Computed values

| crystal | case | functional | remark | result |
|---|---|---|---|---|
| 180° domain wall on the (10-10) plane in wurtzite Al0.741Zn0.130Ti0.130N | IDB*-type inversion domain wall (zigzag), one random occupation of a 216-site cell | PBEsol on r²SCAN+rVV10 geometries | not checked against measurements | wall energy 189 mJ/m²; average domain wall migration barrier per unit area for a one-step advance of a flat wall 354 mJ/m² |
| the 180° domain wall on (010) in polar orthorhombic (Pca21) HfO2 | with the tetragonal pattern reversed and the polar layers in register, which is locally Pbca, at +2% biaxial strain across the polar axis | LDA on r²SCAN+rVV10 geometries | not checked against measurements | wall energy -4.2 mJ/m² |
| 180° domain wall on the (11-20) plane in wurtzite AgI | armchair-type inversion domain boundary, (0001) biaxial strain -3% | HSE06 on r²SCAN+rVV10 geometries | not checked against measurements; the cell's two walls may interact; the functionals may have ended in unlike forms of the wall; a lower form on the path isn't counted | wall energy 69.4 mJ/m² |